Computed values

CdMgTe₂ in P-4m2, Li-on-Cd substitution, optimal growth conditions for forming the defect
functional: r2SCAN+rVV10 with HSE06 band edges
remark: further charges may be stable
formation energy with Fermi level at valence band top (charge +1): 1.13 eV
formation energy with Fermi level at valence band top (charge 0): 1.04 eV
formation energy with Fermi level at valence band top (charge -1): 1.40 eV